First-principles data

- In2Al3P2As3 (R3m): PBE hole eff. mass (directional harmonic avg.) 0.205 m₀, shear modulus (VRH average) 35.47 GPa, Young's modulus (Voigt–Reuss–Hill average) 89.75 GPa, stiffness matrix element C11 117.1 GPa, stiffness matrix element C12 39.84 GPa
- bismuth chromite (BiCrO3) (R32): PBE+U magnetic moment 0.6 Bohr magnetons per atom; vs observed: BiCrO3 (C2/c): saturation moment per atom = 0.01 μB (in a saturating field, approximate weak net moment of antiferromagnet, below 120 K)
- In3GaS6 (R3): PBE0 calculated largest gap near EF 2.231 eV, calculated highest occupied to lowest unoccupied eigenvalue gap 2.231 eV
- CoIr2(001) slab (C2/c), 8.6 Å film: PBEsol (remark: doubtful) largest local spin magnetic moment μ_spin 1.362 μ_B